Formula  System  Method  Remark  Result
(001) face of germanium (2×1 structure, rest of the surface covered with H)  band of the symmetric Ge-H stretch of GeH3 bonded to Ge (2 modes per cell) at the reacting site after the step Ge2H6(g) → GeH3* + GeH3* (at the two atoms of one dimer (bare Ge and bare Ge)), 2.6 nm² surface cell  DFT (PBEsol)  not checked against measurements; the product may have lower forms  per-cell infrared absorption intensity for light polarized normal to the surface 48 km/mol
the reaction Al(CH3)(Cp)* → Al(Cp)* + CH3* on Al-terminated D023-ZrAl3(110)  -  r2SCAN+rVV10//rev-vdW-DF2  this method puts whole depositions too far uphill  reaction energy relative to isolated adsorbed species, without coadsorbate interactions -0.09 eV
β-Si3N4(0001) with 6.0 OH and 6.0 NH per nm²  band of the symmetric Hf-Cl stretch of Cl bonded to Hf (one mode per cell) at the reacting site after the step O-H* + HfCl4 → O-HfCl3* + HCl, 1.5 nm² cell  HSE06-D3(BJ)  the product may have lower forms  average length of the stretching bonds 2.320 angstrom
Ge dangling bond (backed by two Si and one Ge) with P in place of the Ge near the interface of SiO2 on relaxed Si0.25Ge0.75(001)  1.4 angstroms inside the Si₀.₂₅Ge₀.₇₅ from interface 1  r2SCAN meta-GGA  one site in one model; shallow levels aren't counted  lowest-energy charge state over the entire Si₀.₂₅Ge₀.₇₅ bandgap 0.00 e
pristine monoclinic ZrO₂(001)  etch step *ZrCl2 + HCl(g) → *ZrCl2-Cl + H (on 1 O), where Cl is shared with Zr (HCl splitting its H-Cl bond; once the site has reacted with 2 HCl), cell area 1.07 nm²  r2SCAN+rVV10  not checked against measurements; the surface is metastable, as it has a lower form  product energy minus the sum of the isolated reactant energies -1.40 eV; ΔE of the same dissociation, separated reactants to lowest-energy product found, bonding not necessarily as in the equation -1.42 eV
the reaction Ti(NH3)CpCl* → Ti(NH2)CpCl* + H* on N/Ti-terminated TiN(100)  -  optB88-vdW//rev-vdW-DF2  the same calculation in rev-vdW-DF2 missed its lab check  activation energy from the adsorbed reactant 0.45 eV
gaseous Al(OiPr)2  name: diisopropoxoaluminium  G0W0@ωB97X-D3(BJ)//ωB97X-D3(BJ)  not checked against measurements  EB of occupied level 13 (numbered from the HOMO, degenerate levels grouped) 16.8 eV; EB of occupied level 14 (numbered from the HOMO, degenerate levels grouped) 19.3 eV; EB of occupied level 15 (numbered from the HOMO, degenerate levels grouped) 19.5 eV; EB of occupied level 16 (numbered from the HOMO, degenerate levels grouped) 22.4 eV; EB of occupied level 17 (numbered from the HOMO, degenerate levels grouped) 24.4 eV; EB of occupied level 18 (numbered from the HOMO, degenerate levels grouped) 30.2 eV
single water molecule incorporated molecularly or as two hydroxyl groups in amorphous indium gallium zinc oxide (In:Ga:Zn = 1:2:1)  at a site beside a void where it rests at charge 0 as two hydroxyls, with O bonded to Ga at 1.96 Å, Ga at 1.98 Å, and O bonded to In at 2.22 Å, In at 2.27 Å, In at 2.28 Å  HISS  a learned potential made the glass; not checked against measurements, and a related check on crystals missed; one site in one model; includes a lasting rearrangement of the glass  dissociation energy ΔE_diss (intact molecule → two hydroxyls) -0.99 eV